DFT results

At the r2SCAN meta-GGA level, monoclinic Ca2Hf3S8 (space group C2/m) shows a mean longitudinal polar phonon of 37 meV. At the r2SCAN meta-GGA level, monoclinic Cu2ZnIn2S5 (space group Cm) shows a mean longitudinal polar phonon of 35 meV.